AgRh3Zr8 (#123)
functional: r2SCAN meta-GGA
electrons outside the atoms per formula unit: 0.38

CdSTe4Zn4 (#44)
functional: r²SCAN+rVV10
rms displacement at 298 K (Te, a): 0.108 Å
rms displacement at 298 K (Te, b): 0.106 Å
rms displacement at 298 K (Te, c): 0.109 Å
rms displacement at 298 K (S, a): 0.110 Å
rms displacement at 298 K (S, b): 0.103 Å
rms displacement at 298 K (S, c): 0.112 Å

AgNi2TeO6 (P1)
functional: r²SCAN+U
rms displacement along one axis at 298 K (Ag): 0.076 Å
rms displacement along one axis at 298 K (Ni): 0.073 Å
rms displacement along one axis at 298 K (Te): 0.058 Å
rms displacement along one axis at 298 K (O): 0.080 Å

AuBa6Pd2 (#12)
functional: r²SCAN+rVV10
field gradient Vzz (Pd): -1.48 ×10²¹ V/m²
field gradient's asymmetry (Pd): 0.20
quadrupole coupling size (Pd): 23.6 MHz
highest NQR line (Pd): 7.01 MHz
field gradient Vzz (Au): 3.31 ×10²¹ V/m²
field gradient's asymmetry (Au): 0.94

Ca7Ir2NiO12 (#155)
functional: r²SCAN+U
sizes of spin moments (with spin-orbit coupling, Ir): 0.12 μB
net spin moment (with spin-orbit coupling): 1.59 μB per formula unit

IrMnPtRh (#47), Ir-193 Moessbauer spectrometry
functional: r2SCAN meta-GGA
quadrupole splitting (Ir): -0.94 mm/s
field gradient Vzz (Ir): -5.47 ×10²¹ V/m²
field gradient's asymmetry (Ir): 0.85

Ge2Ir2Sr3 (#57)
functional: r2SCAN meta-GGA
field gradient Vzz (Ir): 30.7 ×10²¹ V/m²
field gradient's asymmetry (Ir): 0.95
quadrupole coupling size (Ir): 606 MHz
highest NQR line (Ir): 346 MHz

AsBi3Se3 (#11)
functional: HSE06+SOC
undoped Seebeck coefficient (third, 600 K): 122 μV/K
undoped Seebeck coefficient (third, 900 K): 123 μV/K

CdSnAs0.2P1.8 (#122), random solid solution
functional: HSE06 hybrid DFT
computed band gap with spin-orbit coupling: 1.09 eV

PdRhV (#63)
functional: r²SCAN+SOC
magnetic anisotropy constant: 0.20 MJ/m³
magnetic anisotropy energy: 0.053 meV per magnetic atom

Ir2La8Pt3 (#12), Ir-193 Moessbauer spectrometry
functional: r2SCAN meta-GGA
quadrupole splitting (Ir): 0.90 mm/s
field gradient Vzz (Ir): 5.13 ×10²¹ V/m²
field gradient's asymmetry (Ir): 0.95

Al2Sr3 (#65)
functional: r2SCAN meta-GGA
mean Bader basin volume (Al): 43.5 Å³

FeGaIr2 (#139), Ir-193 Moessbauer spectrometry
functional: r2SCAN meta-GGA
quadrupole splitting (Ir): 1.04 mm/s
field gradient Vzz (Ir): 6.71 ×10²¹ V/m²
field gradient's asymmetry (Ir): 0.00

Cd4TeSe3 (P-43m), Cd vacancy
functional: r²SCAN+rVV10 with HSE06 band edges
remark: further charges may be stable
zero phonon line (electron capture at charge -1): 0.68 eV
relaxation energy (electron capture at charge -1): 0.47 eV
mean phonon energy (electron capture at charge -1): 11 meV
lower bound on the Huang Rhys factor (electron capture at charge -1): 41.3
classical barrier to nonradiative capture (electron capture at charge -1): 0.02 eV

IrNa2O6Rb3 (#12), Ir-193 Moessbauer spectrometry
functional: r2SCAN meta-GGA
quadrupole splitting (Ir): -1.04 mm/s
field gradient Vzz (Ir): -6.38 ×10²¹ V/m²
field gradient's asymmetry (Ir): 0.61

CoNiTi2 (#123)
functional: r²SCAN+SOC
orbital moments (spins along c, Ti): -0.004 μB
orbital moments (spins along c, Co): 0.047 μB
orbital moments (spins along b, Ti): -0.015 μB

K3Sm(PO4)2 (P21/m), Sm vacancy
functional: HSE06 hybrid DFT
remark: By its imaginary polar vibration the perfect crystal would distort at 0 K, and these numbers are for the undistorted form; 4f levels left out
transition level above valence band (-1/-2): 0.83 eV
transition level below conduction band (-1/-2): 6.01 eV

F6Rb2Th (#189), holes
functional: HSE06+SOC
remark: The holes are so heavy that they may hop rather than move in bands, which the calculation assumes
highest power factor over relaxation time (300 K): 7.1 ×10¹⁰ W/(m K² s)
highest power factor over relaxation time (600 K): 8.6 ×10¹⁰ W/(m K² s)
highest power factor over relaxation time (900 K): 9.5 ×10¹⁰ W/(m K² s)

AuBaGa (#198)
functional: r2SCAN meta-GGA
field gradient Vzz (Au): 39.4 ×10²¹ V/m²
field gradient's asymmetry (Au): 0.00

Li7O6Ta (#146), W substitutional on Ta (W(Ta)), under the most favorable growth conditions for the defect
functional: r²SCAN with HSE06 band edges
formation energy with Fermi level in mid gap: -0.09 eV

AlAu2YZn (#119)
functional: r2SCAN meta-GGA
field gradient Vzz (Au): -18.5 ×10²¹ V/m²
field gradient's asymmetry (Au): 0.04
quadrupole coupling size (Au): 245 MHz
highest NQR line (Au): 122 MHz

GaIrSc2 (#123)
functional: r2SCAN meta-GGA
field gradient Vzz (Ir): -5.18 ×10²¹ V/m²
field gradient's asymmetry (Ir): 0.00

BaH2O14P4Si (#2), holes
functional: r²SCAN+SOC
remark: The holes are so heavy that they may hop rather than move in bands, which the calculation assumes
highest power factor over relaxation time (900 K): 11 ×10¹⁰ W/(m K² s)

La4CoC (P2/m)
functional: r²SCAN+rVV10
resistivity times mean free path along worst axis: 91.0 ×10⁻¹⁶ Ω m²

BaHo2O4 (Pnma)
functional: r2SCAN meta-GGA
hole polaron mass: 11 m_e

Ag2CLa4 (#12)
functional: r2SCAN meta-GGA
formation energy: -0.2 eV/atom

InLaMnTe3 (#63)
functional: r²SCAN+SOC
magnetic anisotropy constant: 0.0081 MJ/m³
magnetic anisotropy energy: 0.010 meV per magnetic atom

C10H14Cl2MnN2O2 (P-1)
functional: r²SCAN+SOC
orbital moments (spins along [0.85 1 0.57], Mn): 0.003 μB
orbital moments (spins along [−0.61 −0.04 1], Mn): 0.003 μB

SrCaAuSi3 (Fmmm)
functional: r2SCAN meta-GGA
field gradient Vzz (Au): 38.2 ×10²¹ V/m²
field gradient's asymmetry (Au): 0.12
quadrupole coupling size (Au): 505 MHz
highest NQR line (Au): 253 MHz

Ag4InF8 (R-3m)
functional: HSE06 hybrid DFT
computed band gap: 0.1 eV

AlAsGaSb (#160), holes
functional: HSE06+SOC
Seebeck coefficient at 600 K (doping 1e+18 per cm³): -30 μV/K
Seebeck coefficient at 600 K (doping 1e+19 per cm³): 156 μV/K
Seebeck coefficient at 600 K (doping 1e+20 per cm³): 126 μV/K

Ca5MnP4 (#8)
functional: r2SCAN meta-GGA
rms displacement along one axis at 0 K (Ca): 0.055 Å
rms displacement along one axis at 0 K (Mn): 0.048 Å
rms displacement along one axis at 0 K (P): 0.055 Å